Calculated properties

trigonal Cd5Te4S in P3m1 | HSE06 with spin-orbit coupling where it matters, at 300 K | hole density-of-states effective mass (HSE06) 0.38 m_e
trigonal Mg6N3I2Br in P-3m1 | r2SCAN | enthalpy of formation -0.89 eV/atom
Y2ScTe4 in C2/m | r2SCAN | visible light transmittance of a film 200 nm thick 5 % | quasi-static Q_LSPR (−ε_1/ε_2) at 555 nm 0.00 | optical reflectance for 555 nm light 30 % | 555 nm reflectivity contrast between light polarizations 3 points
RbNbSe3 in Cmc21 | r2SCAN+rVV10 | net transport spin polarization along the majority-spin direction 0.00 % | rms Fermi velocity 1.81 10⁵ m/s | min. plasma freq. over all directions 0.39 eV | resistivity × mean free path (ρλ) 439.7 10⁻¹⁶ Ω m² | best-axis resistivity scaling figure of merit ρ_0 × λ 287.7 10⁻¹⁶ Ω m² | ρ_0λ along the worst transport axis 607.1 10⁻¹⁶ Ω m²